Computed values

When one Mg atom on free-standing pristine monolayer 1T-PtSe2 is calculated with rev-vdW-DF2 on r2SCAN+rVV10 geometries (remark: not checked against measurements; may not be converged; a trap on the path costs more to leave), the permeation barrier across the sheet, referenced to the landing site is 1.07 eV. We ran r2SCAN+rVV10 on a free-standing ZrO2 slab (parent phase: tetragonal P42/nmc, orientation: (100), cation layers: 8) (indexed on a 3.6 × 3.6 × 5.2 Å cell, at -3% biaxial strain, bare) (remark: not checked against measurements; the film left that phase as it relaxed, and what it became depends on the search) and found that its mean bond length in cation plane 1 from each surface, averaged over both sides is 2.119 Å, its mean bond length in cation plane 2 from each surface, averaged over both sides is 2.126 Å, its mean bond length in cation plane 3 from each surface, averaged over both sides is 2.149 Å and its mean bond length in cation plane 4 from each surface, averaged over both sides is 2.136 Å. We ran transition-state theory on ωB97M-V//r2SCAN+rVV10 on tricarbonyl(1,3-cyclohexadiene)ruthenium adsorbed on amorphous Si3N4, surface groups: 4.3 NH2/nm² + 4.3 NH/nm² (1.16 nm² cell) (remark: not checked against measurements; one patch of a glass that a learned potential made; the slab has a lower form) and found that its Arrhenius activation energy E_a,des for desorption of the intact molecule, T = 250 °C is 0.76 eV, its log10 of the rate coefficient for molecular desorption in s⁻¹ at 150 °C is 8.7, its log10 of the rate coefficient for molecular desorption in s⁻¹ at 250 °C is 10.5, its log10 of the rate coefficient for molecular desorption in s⁻¹ at 350 °C is 11.6 and its log10 of the rate coefficient for molecular desorption in s⁻¹ at 450 °C is 12.4. We ran DFT-r2SCAN on a Zn atom (bonded to 4 O; 3.96 Å from the defect) at an O vacancy (charge 0; the missing O was bonded to 4 Zn; nearest metals Zn at 1.7 Å, Zn at 1.9 Å, Zn at 1.9 Å, Zn at 3.0 Å and In at 3.4 Å) in amorphous In-Ga-Zn oxide (In:Ga:Zn = 1:1:4) (remark: not checked against measurements; a learned potential made the glass; with the core hole its sign may differ) and found that its initial-state Zn 1s core-level binding energy shift relative to the Zn average in the defect-free film is 0.00 eV and its defect-induced initial-state shift in the Zn 1s binding energy of the same atom is -0.05 eV. We ran r2SCAN (VASP) on Pd substituting for Au at an intrinsic stacking fault (ISF) on (111) in cubic Au (gold) [No. 225] (relative to its site in the bulk) (remark: not checked against measurements) and found that its E_seg (hexagonal stacking, 1.2 Å from the fault midplane) is 0.059 eV, its E_site at d = 3.6 Å from the fault center (cubic layer) is 0.024 eV, its E_site at d = 6.0 Å from the fault center (cubic layer) is 0.005 eV and its E_site at d = 10.7 Å from the fault center (cubic layer) is 0.000 eV. We ran DFT-r2SCAN on Ti at the Al(111)/Ti-terminated TiN(111) coincidence interface (substituting for Al 3.6 Å from the interface plane, one solute atom per 0.90 nm², matched at 13:12 surface cells, rotated by 16.1°, TiN strained by -1.7% and -1.7%) (remark: not checked against measurements; an idealized interface, with no sites tried inside the TiN; may depend on the cell's size) and found that its ΔE_seg (bulk Al substitutional reference, negative = exothermic segregation) is 0.30 eV. We ran PBEsol on rescaled r2SCAN geometries on a freestanding 0.44-nm-thick (100)-oriented thin film of cubic CoSi2 (cobalt disilicide) [No. 225] (3 atomic layers, both faces Si-terminated) and found that its electronic density of states at the Fermi energy, N(E_F) is 0.566 states/(eV atom). When thermal ALD of RuSi on Ru/Si-terminated CsCl-type RuSi(110) from RuCp2, then SiH2Cl2 (doses: 10 Pa for 2 s then 100 Pa for 10 s, with 5 s purges) is calculated with a mean-field microkinetic model on rev-vdW-DF2 (worse than guessing on published processes) (remark: this model missed its lab check; growth from the precursor alone may be false; the model has no sink for the precursor's carbon, so any that stays limits growth; some by-products' volatility is assumed; no growth of RuSi, with solid SiC favoured; that may be false, as this functional puts deposition too far uphill), the net Ru atom uptake per ALD cycle at 100 °C is 0.00 atoms/nm², the net Si atom uptake per ALD cycle at 100 °C is 0.00 atoms/nm², the net Ru atom uptake per ALD cycle at 200 °C is 0.00 atoms/nm² and the net Si atom uptake per ALD cycle at 200 °C is 0.00 atoms/nm². When an isolated system of one neutral boron atom and one neutral zirconium atom (lowest electronic state found, relative to the separate atoms) is calculated with scalar-relativistic PBE0 (remark: not checked against measurements), the energy relative to the separated atoms at R = 0.125 Å is 9353.5 eV, the energy relative to the separated atoms at R = 0.15 Å is 6751.5 eV, the energy relative to the separated atoms at R = 0.2 Å is 3929.0 eV, the energy relative to the separated atoms at R = 0.25 Å is 2549.5 eV, the energy relative to the separated atoms at R = 0.3 Å is 1736.1 eV and the energy relative to the separated atoms at R = 0.35 Å is 1200.4 eV. When the reaction Si-O + NH3 → Si-NH2 + H-O of one molecule with one Si-O bond in bond-switching model of amorphous SiO2 at normal density (at one 1.64 Å bond picked for a low product, with the attacked Si bonded to 4 O, and the leaving O to 2 Si at an angle of 143° to the bond) is calculated with PBE0-D3(BJ) on r2SCAN+rVV10 geometries (remark: not checked against measurements; the glass is a bond-switching model), the pre-reactive complex energy relative to the separated reactants (free molecule and empty glass) is -0.41 eV. We ran r2SCAN-D4//ωB97X-D3(BJ) on the gas-phase dissociative ionization e⁻ + RhCp(CO)(PMe3) → RhCp(CO)⁺ + PMe3 + 2 e⁻ (remark: not checked against measurements) and found that its thermochemical threshold at 0 K is 9.53 eV. We ran r2SCAN with HSE06 band edges on As on O's site in β-Ga2O3 [C2/m] (on the 4i site with 3 Ga neighbours at a mean 1.87 Å, in the growth that favours it most, with chemical potentials relative to the elements of 0 eV for As and -2.88 eV for O) (remark: not checked against measurements) and found that its formation energy (charge +2, Fermi level at VBM) is -0.44 eV, its formation energy (charge +1, Fermi level at VBM) is 0.96 eV, its formation energy (charge -1, Fermi level at VBM) is 8.15 eV and its defect formation energy with E_F halfway between the VBM and CBM is 3.06 eV. We ran DFT-PBEsol on BiAlO3 perovskite (stress-free, space group R3c) (remark: not checked against measurements) and found that its wavenumber of the lowest-lying optic mode at the Brillouin-zone centre (20-atom cell, no LO–TO splitting) is 57 cm-1 and its frequency of the hardest optical Γ mode in the 20-atom cell with no LO-TO correction is 719 cm-1. We ran harmonic transition-state theory on optB88-vdW//rev-vdW-DF2 on the surface dissociation step C2H6(ad) → 2 CH3(ad) on CoAl(110), Al/Co termination (remark: the same calculation in rev-vdW-DF2 missed its lab check on barriers; only an estimate, as no saddle converged) and found that its log10(k_1/s⁻¹), forward step, T = 200 °C is -13.6, its log10(k_1/s⁻¹), forward step, T = 300 °C is -9.3, its log10(k_1/s⁻¹), forward step, T = 400 °C is -6.2, its log10 of the reverse reaction rate per site in s⁻¹ at unit coverages and 300 °C is -8.3 and its common logarithm of the reaction probability per molecule striking the surface from the gas at 300 °C is -20.9. When normal Hf-O bond near the interface of a-HfO2 on a-InGa3Zn2O8 (1.6 Å into the amorphous HfO2 from interface 2, total charge 0, reaction: Hf-O + HF → Hf-F + H-O) is calculated with DFT-HSE06 (remark: one path at one site in one model; the start was held apart, and is no minimum; a doubtful saddle; no saddle lies above both ends; more than one step, with one saddle converged; not checked against measurements), the activation barrier in the forward direction is 0.00 eV. When an O atom (bonded to 2 Ga and 1 Zn; 2.90 Å from the defect) at interstitial H (charge -1; as H on metal; nearest metals Zn at 1.6 Å, In at 2.0 Å, Ga at 2.9 Å, Ga at 3.1 Å and In at 3.3 Å) in amorphous InGaZnO4 of low density (5.24 g/cm³) is calculated with DFT-r2SCAN (remark: such values missed their lab check; a learned potential made the glass; usually not the lowest form at this charge), the ¹⁷O quadrupole coupling C_Q (eQV_zz/h) is 6.02 MHz and the asymmetry parameter of the nuclear quadrupole interaction is 0.54. When SiIN(C(CH3)(NCH(CH3)2))(CH(CH3)2)* → iPr-amd* + SiI* on the Si-terminated NiSi2(111) surface (iPr-amd: N,N'-diisopropylacetamidinate) is calculated with harmonic transition-state theory on r2SCAN+rVV10//rev-vdW-DF2 (remark: the same calculation in rev-vdW-DF2 missed its lab check on barriers; the surface itself rearranges; a lower path, on which other bonds change too, may exist), the log10(k_1/s⁻¹), forward step, T = 200 °C is 0.5, the log10(k_1/s⁻¹), forward step, T = 300 °C is 2.7, the log10(k_1/s⁻¹), forward step, T = 400 °C is 4.3 and the log10 of the reverse reaction rate per site in s⁻¹ at unit coverages and 300 °C is 1.1. When a Ge dopant on a Ru site in cubic RuAl (ruthenium monoaluminide) [No. 221] is calculated with RPBE (remark: not checked against measurements), the ΔE_f relative to the most stable Ge site (Ru-rich limit set by E_f = 0 for a native defect) is 2.34 eV, the ΔE_f relative to the most stable Ge site (Al-rich limit set by E_f = 0 for a native defect) is 0.25 eV and the E_f − E_f,min for Ge sites at mid-range chemical potentials is 1.30 eV. We ran r2SCAN+rVV10 on polar orthorhombic (Pca21) HfO2 with V on 12.5% of the cation sites and N on 6.25% of the anion sites (stress-free, one quasi-random Hf28V4O60N4 cell) (remark: not checked against measurements) and found that its unit-cell dimension a is 5.290 Å, its lattice constant b is 4.989 Å and its unit-cell edge c is 5.038 Å. We ran CCSD(T)//PBE0-D3(BJ) on the gas-phase reaction MoCl3(OH)2 → MoCl2(OH)2 + Cl and found that its enthalpy of bond dissociation at 298 K is 236.1 kJ/mol. We ran PBEsol + transition-state theory with r2SCAN vibrations on an extra Rh atom adsorbed on the terminating Rh/Si layer of MnP-type RhSi(010) (ideal cut) (remark: the same calculation in r2SCAN missed its lab check on pure metals' adatoms; a lower path may exist) and found that its log10 of the surface-defect hopping diffusivity in cm²/s at 300 °C, transverse to [100] is -22.2, its log10 of the surface mass-transport diffusivity δD (cm³/s) at 100 °C across [100], stoichiometric crystal is -46.2, its log10 of the surface mass-transport diffusivity δD (cm³/s) at 300 °C across [100], stoichiometric crystal is -33.0 and its log10 of the surface mass-transport diffusivity δD (cm³/s) at 400 °C across [100], stoichiometric crystal is -29.4. When an O vacancy (charge +1; the missing O was bonded to 2 Ga and 1 Zn; nearest metals Ga at 1.8 Å, Zn at 2.4 Å, Ga at 3.0 Å, Ga at 3.1 Å and Ga at 3.2 Å) in amorphous oxide of Ga and Zn in the atomic ratio 2:1 is calculated with HSE06 on r2SCAN geometries (remark: not checked against measurements; a learned potential made the glass; this form is never the stable one in HSE06), the square root of the second central moment of the full EPR spectrum due to In, Ga and H hyperfine interactions is 137.9 mT, the root-mean-square width of the entire electron spin resonance spectrum arising from indium, gallium and hydrogen hyperfine interactions (neglecting the nucleus that broadens it most) is 2.9 mT and the spin-density participation ratio normalised to a cell of about 170 atoms is 0.018. We ran DFT (LDA) on wurtzite AlN alloyed with Sc at 12.5% of the cation sites (stress-free, one quasi-random Al42Sc6N48 cell) (remark: the same calculation in r2SCAN+rVV10 missed its lab check) and found that its electromechanical coupling coefficient k_t² is 12.5 %. When the gas-phase reaction RuO3 → RuO2 + O is calculated with RPBE//PBE0-D3(BJ) (remark: not checked against measurements), the reaction enthalpy at 298 K is 473.8 kJ/mol.